First-principles data

Formula; Space group; Method; Remark; Result; measured
Bi2MnSnS6; P21/c; r²SCAN+rVV10; -; "maximum local moment m_max 4.25 μ_B; saturation magnetization 0.00 T; energy gain of the FM state over the most stable alternative spin configuration -15 meV per magnetic atom"; -
ErFe4B; P6/mmm; r2SCAN meta-GGA; 4f moments left out; "maximum local moment m_max 2.78 μ_B; saturation magnetization 1.27 T; magnitude of the spin polarization at the Fermi level 7 %; energy gain of the FM state over the most stable alternative spin configuration 26 meV per magnetic atom"; saturation moment per atom = 0.347 μB (CeCo4B type, 4.2 K)
CuHfVO5; P-1; r2SCAN meta-GGA; -; maximum local moment m_max 0.33 μ_B; -
TiCrPt6; P63/mmc; r2SCAN meta-GGA; -; "maximum local moment m_max 3.22 μ_B; saturation magnetization 0.34 T; magnitude of the spin polarization at the Fermi level 38 %; energy gain of the FM state over the most stable alternative spin configuration 55 meV per magnetic atom"; -
Cr2Si; P31m; r2SCAN meta-GGA; -; "maximum local moment m_max 2.78 μ_B; saturation magnetization 0.00 T; magnitude of the spin polarization at the Fermi level 0.00 %"; -
Cr2VO5; Cc; r²SCAN+U; the magnetic order is undecided; "maximum local moment m_max 2.44 μ_B; energy gain of the FM state over the most stable alternative spin configuration 0.0 meV per magnetic atom"; -
CaRuO4; I41/amd; r2SCAN meta-GGA; -; "maximum local moment m_max 0.78 μ_B; saturation magnetization 0.00 T; energy gain of the FM state over the most stable alternative spin configuration -26 meV per magnetic atom"; -
LiScNb2Fe4P4; Pmma; r2SCAN meta-GGA; -; "maximum local moment m_max 2.42 μ_B; saturation magnetization 0.00 T; magnitude of the spin polarization at the Fermi level 0.00 %; energy gain of the FM state over the most stable alternative spin configuration -17.9 meV per magnetic atom"; -